First-principles data

Within r2SCAN+rVV10, AgInSeS in I2_12_12_1, #24 is found to have a net spin moment of 0.0 μ_B/atom. Within vdW-DF3-opt2, K2Mo3S13 in P31m is found to have a net spin moment of 0.0 μ_B/atom. BaNb2O4 in Cmm2, #35 was studied in r2SCANh, where its net spin moment equals 0.0 μ_B/atom. Ag5Ir3Te6 in Cmcm, #63 was studied in r2SCAN, where its net spin moment equals 0.0 μ_B/atom. ThSiSe in P4/nmm, #129 was studied in r2SCAN, where its net spin moment equals 0.0 μ_B/atom. MnCoC in P2_1/c, #14 was studied in r2SCAN, where its net spin moment equals 1.2 μ_B/atom. BeV2O6 in C2, #5 was studied in r2SCAN, where its net spin moment equals 0.0 μ_B/atom. Within r2SCAN, KScZr2O2N2 in P6_3mc, #186 is found to have a net spin moment of 0.0 μ_B/atom. Within r2SCAN, BaSrScGaSnO3 in P4/nmm, #129 is found to have a net spin moment of 0.0 μ_B/atom. Sc5GeTe4 in I4/m was studied in r2SCAN+rVV10, where its net spin moment equals 0.0 μ_B/atom. Li2BeSiSe4 in I-4, #82 was studied in r2SCAN, where its net spin moment equals 0.0 μ_B/atom. Within r2SCAN, Cs4Ba4Ni11Cu5SiAs15 in P1, #1 is found to have a net spin moment of 0.0 μ_B/atom. YAl2C2 in P63/mmc was studied in r2SCAN, where its net spin moment equals 0.0 μ_B/atom. Within r2SCAN, Tl3VO4 in P6_3, #173 is found to have a net spin moment of 0.0 μ_B/atom. Within PBEsol, PdPtCdSn in Cmcm, #63 is found to have a net spin moment of 0.0 μ_B/atom. Co2HfSi in Fm-3m, #225 was studied in r2SCAN, where its net spin moment equals 0.5 μ_B/atom. GeSe in Ama2 was studied in r2SCAN+D4, where its net spin moment equals 0.0 μ_B/atom. CsLiNi12Sb2O18 in P1, #1 was studied in r2SCAN+U, where its net spin moment equals 0.1 μ_B/atom. Within r2SCAN+U+rVV10, Mo9O23F8 in Cm, #8 is found to have a net spin moment of 0.0 μ_B/atom. TaSi2 in Fddd was studied in r2SCAN, where its net spin moment equals 0.0 μ_B/atom. Within r2SCAN, GeW2Se4S in P3m1, #156 is found to have a net spin moment of 0.0 μ_B/atom. Within r2SCAN+rVV10, Ge3Ir2Te3 in R-3, #148 is found to have a net spin moment of 0.0 μ_B/atom. Within r2SCAN, Li3YN2 in P-3m1, #164 is found to have a net spin moment of 0.0 μ_B/atom. Within r2SCAN+rVV10, Mg4Pd5Sb4 in R3m is found to have a net spin moment of 0.0 μ_B/atom. Zr7Ni4As8 in Pm, #6 was studied in r2SCAN-L, where its net spin moment equals 0.0 μ_B/atom. TlGa26As27 in F-43m, #216 was studied in r2SCANh, where its net spin moment equals 0.0 μ_B/atom. Within r2SCAN+rVV10, In7AlAs8 in C2, #5 is found to have a net spin moment of 0.0 μ_B/atom. Within r2SCANh, CaLaO2 in R-3m, #166 is found to have a net spin moment of 0.0 μ_B/atom. PbY16Ni15O56 in R-3m, #166 was studied in r2SCAN+U, where its net spin moment equals 0.0 μ_B/atom. Within r2SCAN, Ru2AlB2 in Cmmm, #65 is found to have a net spin moment of 0.0 μ_B/atom. Pb15GdPS15 in I4mm, #107 was studied in HSEsol, where its net spin moment equals 0.2 μ_B/atom. Within r2SCAN, Mg2CdS3 in I4/mmm is found to have a net spin moment of 0.0 μ_B/atom.